DFT results

IrIn2 (Fm-3m, cubic), (110) facet, 8.9 Å thick by v2-sregTM (remark: doubtful) => density of states within about 0.2 eV of the Fermi level 0.476 states/eV per atom
CdSnZn2Te4 (C2/m, monoclinic), (100) facet, 13.7 Å thick by optPBE-vdW => density of states within about 0.2 eV of the Fermi level 0.169 states/eV per atom
SrScP, slab cut parallel to the (100) plane, roughly 10 angstroms thick, using the ordered phase's crystallographic axes, outermost scandium atoms replaced by zirconium by r2SCAN => density of states within about 0.2 eV of the Fermi level 0.879 states/eV per atom
Ni5Ge (Cmme), (110) surface, 4.0 Å film by HSEsol => density of states within about 0.2 eV of the Fermi level 0.241 states/eV per atom, spin polarisation near the Fermi level 23.70 %, largest spin moment on one atom 0.959 μB